AM05 gives VMoSiGe$_3$ [#8] (remark: doubtful: it includes the strain energy of another functional's geometry) a formation energy referenced to the Cmme phases of VMoGe$_4$ and VMoSi$_4$ of 18.54 meV per atom. r²SCAN gives a (11$\bar{2}$0)-oriented Mg$_4$IrPtSi$_2$ surface [#187] (8.4 Å thin film) a surface formation energy of 1.33 J m⁻². GGA-PBEsol predicts that a silver-on-iridium substitution in Ca$_3$Ir$_4$Si$_4$ [#121] (sublattice concentration 1/12) has a substitution energy of 1.54 eV. r²SCAN+rVV10 predicts that a chlorine-on-selenium substitution (site 2 of 2) in a sheet of ordered MoS$_{1.25}$Se$_{0.5}$Te$_{0.25}$ (sublattice concentration 1/8) (remark: doubtful) has an E$_{vac}$ − E$_{VBM}$ of 4.44 eV.